Simulation summary

We ran DFT (r2SCAN) on an InGa₂As₃(0 1 0) slab (space group No. 44) (18.7 Å thick) and found that its E_surf is 0.7 J/m².
We ran SCC-DFTB (tight binding) on the (001) surface of Ag (space group Fm-3m) (10.4 Å film) and found that its E_surf is 1.2 J/m². In the lab, Ag (Fm-3m) shows a mean surface energy of 1.14 J/m².
When a CrSi2-type NbGe₂(0001) slab (11.4 Å thick) is calculated with DFT-PBE, the E_surf is 1.7 J/m².
When a Cd₅HgSe₃Te₃(0 1 0) slab (space group No. 8) (20.0 Å thick) is calculated with PET-OMat-S+D3(BJ) (machine-learned potential), the E_surf is 0.4 J/m².